When Ru_3 on Si(111):CH3, one CH3 per outermost Si atom (putative global minimum, unreacted with the surface) is calculated with GGA-PBEsol (remark: the same calculation in r2SCAN+rVV10 missed its lab check; may include a change of the surface itself; an atom lies within the surface; includes the cost of raising sunken adatoms to the surface; a much lower form may have been missed; rests on an intact structure that is metastable against reacting with the surface), the detachment energy of one atom to an isolated adatom is -1.28 eV.